Computed values

intermetallic Sr3Pd3Ga2Sn (Ima2, No. 46) | SevenNet-l3i5 (machine-learned potential) | E_f -0.66 eV atom⁻¹
Nb3Pt4 (I4/mmm) | RPA@r2SCAN | E_f -0.65 eV atom⁻¹
intermetallic TiRuPtZn (F-43m, No. 216) | r²SCAN (remark: doubtful: it includes the strain energy of another functional's geometry) | E_f -0.73 eV atom⁻¹
chromium iridium telluride CrIrTe (Cmcm, No. 63) | r2SCAN+D3(BJ) | E_f -0.17 eV atom⁻¹
ordered Ge0.6Si0.4 (Imma, No. 74) | r²SCAN | E_f 0.01 eV atom⁻¹
Ca3Au2Hg2Sb4 (P-3m1) | HSE06 (remark: doubtful: it includes the strain energy of another functional's geometry) | E_f -0.66 eV atom⁻¹
ordered Mg0.4Zn0.6S (I-4m2, No. 119) | HSE06 | E_f -1.18 eV atom⁻¹
lanthanum aluminum silicide LaAl2Si2 (P-3m1, No. 164) | WC | E_f -0.43 eV atom⁻¹
Ag2HgGeS2Te2 (Aem2, No. 39) | WC (remark: doubtful: it includes the strain energy of another functional's geometry) | E_f -0.11 eV atom⁻¹
intermetallic LaCoAl4 (Cmcm, No. 63) | PET-OMat-S (machine-learned potential) | E_f -0.48 eV atom⁻¹
intermetallic Ta5Pt (C2/m, No. 12) | PET-OMAD-S (machine-learned potential) | E_f -0.24 eV atom⁻¹
intermetallic LuZnSn (P63/mmc, No. 194) | GGA-PBEsol | E_f -0.48 eV atom⁻¹
LiMn3C (Pm-3m) | RPA@PBEsol (remark: doubtful: it includes the strain energy of another functional's geometry) | E_f 0.13 eV atom⁻¹
intermetallic V3Fe (Pm-3n, No. 223) | r²SCAN | E_f -0.06 eV atom⁻¹
Mg2Pt2Ga (Immm) | r²SCAN | E_f -0.85 eV atom⁻¹
platinum selenide Pt2Se3 (R-3m, No. 166) | SevenNet-l3i5 (machine-learned potential) (remark: doubtful: it includes the strain energy of another functional's geometry) | E_f -0.26 eV atom⁻¹
Sn2Cd3SeTe4 (I4mm, No. 107) | GGA-PBEsol | E_f -0.30 eV atom⁻¹
BaCa2Zn2MgCd (R3m) | r²SCAN | E_f -0.15 eV atom⁻¹
BaPdBiO6 (P312) | r²SCAN | E_f -1.22 eV atom⁻¹
CoAgCu6 (P2/m) | HSE06 | E_f 0.07 eV atom⁻¹
lead niobium iridium oxide Pb2NbIrO6 (Fm-3m, No. 225) | BLYP | E_f -1.64 eV atom⁻¹
calcium palladium silicide CaPdSi (P21/c, No. 14) | HSE06 | E_f -0.86 eV atom⁻¹
ordered Cd2Sn0.5Si0.5O4 (P3m1, No. 156) | SevenNet-l3i5+D3(BJ) (machine-learned potential) | E_f -1.50 eV atom⁻¹
intermetallic Mn3Pt5 (P2/m, No. 10) | r²SCAN (remark: doubtful: it includes the strain energy of another functional's geometry) | E_f -0.62 eV atom⁻¹
ZrGeO4 (Cm, No. 8) | GGA-PBEsol | E_f -2.47 eV atom⁻¹
Ba2CdSeO6 (Fm-3m, No. 225) | BEEF-vdW | E_f -1.75 eV atom⁻¹
intermetallic HgTiPt6 (P4/mmm, No. 123) | LAK (remark: doubtful: it includes the strain energy of another functional's geometry) | E_f -0.42 eV atom⁻¹
ordered HfTiCdAl0.5Ga0.5 (Pmm2, No. 25) | SevenNet-0 (machine-learned potential) | E_f -0.28 eV atom⁻¹
strontium magnesium selenide SrMg5Se6 (C2/m, No. 12) | vdW-DF2 (remark: doubtful: it includes the strain energy of another functional's geometry) | E_f -1.46 eV atom⁻¹
lanthanum neodymium bismuth oxide LaNdBiO2 (P4/mmm, No. 123) | MACE-MPA-0 (machine-learned potential) | E_f -2.75 eV atom⁻¹
Ba4SiGe3 (Cm) | SevenNet-l3i5 (machine-learned potential) | E_f -0.58 eV atom⁻¹
intermetallic Li4AuCu3 (Pmm2, No. 25) | LDA | E_f -0.04 eV atom⁻¹